compound & symmetry & functional & result \\
\hline
Sr3CeS7 & Imm2 & r2SCAN+rVV10 & volume 25.0 Å³/atom \\
ZnMnTi2O6 & R3 & derived from displacements and Berry phases for the dielectric response (r2SCAN+U) & mean frequency of the polar vibrations 254 cm⁻¹ \\